Simulation summary

aqueous GeH(SiH3)2-SiH3 + F⁻ reaction (Ge–Si cleavage, SiGe cluster model), 3 additional explicit H₂O, etchant at 1 mol L⁻¹, alternative pathway (direct, no adduct) rather than the lowest found; LC-ωPBE-D3(BJ)/SMD//B3LYP-D4 (remark: this method missed its lab check; rough, as a constrained structure stands in for a saddle; ωB97M-V's barriers for Ge and SiGe are far above those from measured etch rates); ΔG‡(25 °C, largest rise from reactants or any earlier minimum) 196.7 kJ/mol
corundum (Al2O3), Ir interstitial, M_tot = 0 μ_B at q = +1, M_tot = 1 μ_B at q = 0; DD-r2SCAN (remark: one charge is never the lowest (negative U)); charge-state transition level (+/0) referenced to the VBM 6.51 eV; donor ionization energy (+/0) 3.64 eV
non-crystalline Ga2O3, Ga atom (with a share of the trapped electrons; neighbours O at 1.87, 1.96 and 2.02 Å; nearest metal Ga at 2.63 Å; 1.26 Å from the defect) at an O vacancy (charge 0; the missing O was bonded to 2 Ga; nearest metals Ga at 1.3 Å, Ga at 1.6 Å, Ga at 3.0 Å, Ga at 3.5 Å and Ga at 3.7 Å); DFT-r2SCAN (remark: not checked against measurements; a learned potential made the glass; includes a lasting rearrangement of the glass; with the core hole its sign may differ); Ga 1s binding energy shift without final-state effects, relative to the Ga average in the defect-free film 0.53 eV; change in the atom's initial-state Ga 1s binding energy on introducing the defect 0.54 eV
clean W(110), reaction OctPO3H2 → C8H18O3P* + H* (by O-H scission; OctPO3H2 = octylphosphonic acid), in-plane cell area 1.48 nm², pressure of the gas 10 Pa; transition-state theory on r2SCAN+rVV10 (remark: this method missed its lab check on sticking probabilities; crowded by its periodic images); log10(net TOF / s⁻¹) at 150 °C, without competing reactions 4.3; log10(net TOF / s⁻¹) at 250 °C, without competing reactions 4.2; log10(net TOF / s⁻¹) at 350 °C, without competing reactions 4.2; log10(net TOF / s⁻¹) at 450 °C, without competing reactions 4.1
MgO, As substituting for Mg, defects of charge +1 at 1 × 10²⁰ cm⁻³, no scattering by free electrons or holes; HSE06 (partly with r2SCAN force constants) + T-matrix and Boltzmann transport (remark: the same calculation in r2SCAN missed its lab check on dopants that give free carriers); κL (300 K, defect mass perturbation only) 46.2 W m⁻¹ K⁻¹
monolayer of MoS2, one impact of a neutral 25 eV Xe atom, incident along the normal, on a line that passes 1.44 Å from S at the top and 1.89 Å from S at the top, slab at 0 K, depths below the host's highest atom, negative above it; r2SCAN molecular dynamics (remark: one trajectory, not a mean); distance between the projectile and the closest atom at time 65.5 fs 2.30 Å; distance between the projectile and the closest atom at time 108 fs 2.59 Å; distance between the projectile and the closest atom at time 184.4 fs 2.71 Å; distance between the projectile and the closest atom at time 205.6 fs 3.02 Å; distance between the projectile and the closest atom at time 226.4 fs 3.32 Å; distance between the projectile and the closest atom at time 265.9 fs 4.55 Å
H/Si(110) at a coverage of one H on every top-layer Si atom, etch step (*Si)(*SiH)SiF2 + HF(g) + NH3(g) → (*SiH)SiF3 + *SiH + NH3(g) (HF breaking the Si-Si back bond, with NH3 as the proton's relay; once the site has reacted with 1 HF), cell area 1.25 nm²; HSE06-D3(BJ)//r2SCAN+rVV10 with a ωB97M-V cluster correction (remark: not checked against measurements); E(slab with both reactants co-adsorbed) − E(slab) − ΣE(isolated molecules) -0.89 eV; net energy change from isolated reactants to isolated products -2.02 eV; energy of reaction from infinitely separated reactants to surface-bound products prior to desorption -2.26 eV; desorption energy of the gas-phase product 0.24 eV
the reactant complex of the gas-phase ligand exchange MoF6 + AlH(CH3)2 → MoHF5 + Al(CH3)2F, singlet; PW6B95-D3(BJ)//ωB97X-D3(BJ) (remark: not checked against measurements); H(298 K) − ΣH(free reactants, 298 K) -23.3 kJ/mol
tetragonal (P42/nmc) ZrO2, clamped to the polar phase's (001) plane at 0% biaxial strain, in its own lowest orientation; r2SCAN+rVV10 (remark: not checked against measurements); mean optical dielectric constant 5.08
β-Si3N4, Hf–O defect pair (Hf_Si–O_N), charge -3, C1 but nearly Cs symmetry, atom: the defect's O, with 1 Si and 1 Hf as neighbours; DFT-r2SCAN; largest eigenvalue of the on-site force-constant matrix (all other atoms held fixed) 39.6 eV/Å²; middle eigenvalue of the on-site force-constant matrix with all other atoms held fixed 13.8 eV/Å²; on-site force constant along the softest direction (all other atoms fixed) 5.02 eV/Å²
amorphous SiO2 with 4.1 OH per 100 Å² of surface, reaction O-H* + Ru(cymene)(chd) → O-Ru(cymene)(chd·H)* (Ru(cymene)(chd) = (1,3-cyclohexadiene)(p-cymene)ruthenium) at a full inhibitor layer of bis(dimethylamino)dimethylsilane (bound by SiMe2(NMe2)2 + H* → SiC4H12N* + C2H7N; 2.1 per nm²), less one molecule per cell,, surface cell area 1.45 nm²; HSE06-D3(BJ)//r2SCAN+rVV10 (remark: not checked against measurements; one patch of a glass that a learned potential made; the reference layer relaxed to a lower form; the slab has a lower form); transition-state level, with the zero of energy at the separated reactants -0.16 eV; activation barrier relative to the adsorbed state 0.88 eV; ΔETS, inhibited minus uninhibited surface, each at its best site 0.50 eV; energy change of reaction from isolated reactants to adsorbed products -0.26 eV
aqueous [Au(CH4N2S)(H2O)]⁺ ion, linear, singlet, ligand bound by 1 S; ligand, in any protonation state: thiourea; ωB97M-V/SMD//B3LYP-D4 with no outer waters; Au IAO atomic charge 0.45 e; intrinsic atomic orbital charge on the thiourea ligand 0.39 e; intrinsic atomic orbital (IAO) charge of the aqua ligand 0.16 e; IAO charge on the most positive H 0.450 e
O vacancy in TiN(001)/a-ZrO2/TiN(001), 2.3 Å from the outermost atomic plane of the electrode at interface 2, coordinated by 1 Ti and 3 Zr, 8.6×10¹³ cm⁻²; LAK (remark: one site in one model; the defect moves or rebonds away from this site); Bader electrons gained by the electrode from the defect 1.64
a vacancy of Sb in free-standing monolayer antimonene (buckled honeycomb); r2SCAN+rVV10 (remark: depends on the cell's size; not checked against measurements); E_form of the neutral state, Sb-rich limit (μ_Sb = bulk Sb) 1.59 eV; formation energy when neutral (with Sb from the monolayer itself) 1.78 eV
N on Si's site near the interface of Al2O3 on Si(001), interface 1 (Al2O3 on the upper Si(001) face), 3.5 Å into the Si; DFT-r2SCAN (remark: one site in one model; the same calculation in HSE06 missed its lab check); Et − Ev (0/-1), Si 0.62 eV
an isolated pair of neutral Ga and Br atoms, lowest electronic state found, classical scattering by the repulsive part of the potential, by centre-of-mass energy; scalar-relativistic MP2 (remark: not checked against measurements); momentum-transfer cross section at 100 eV 3.92 Å²; momentum-transfer cross section at 300 eV 2.43 Å²; momentum-transfer cross section at 1000 eV 1.37 Å²; momentum-transfer cross section at 3000 eV 0.710 Å²